r²SCAN predicts that a neutral fluorine interstitial in baddeleyite-type hafnia (periodic cell with 24 atoms) has a net spin magnetisation per cell of 1 μB and a maximum local spin moment of 0.626 μB.
PBE+D3(BJ) predicts that selenium-site antimony (site 2 of 3) in ordered W$_{0.5}$Mo$_{0.5}$S$_{1.25}$Se$_{0.75}$ in P3m1, trigonal (x_Sb = 16.7%) (remark: doubtful) has a net spin magnetisation per cell of 0.344 μB and a maximum local spin moment of 0.165 μB.